DFT results

With r2SCAN, we obtain for an O atom (bonded to 1 In, 1 Ga and 1 Zn; 3.59 Å from the defect) at interstitial H (charge -1; as a hydroxyl; nearest metals Ga at 2.5 Å, In at 2.6 Å, Zn at 2.8 Å, In at 3.0 Å and In at 3.1 Å) in amorphous InGaZnO4 of low density (5.24 g/cm³) (remark: such values missed their lab check; a learned potential made the glass; metals trap two of the electrons, and in HSE06 such forms are almost never as stable as charge +1) a ¹⁷O quadrupole coupling constant (C_Q) of 5.03 MHz and an EFG tensor asymmetry of 0.60.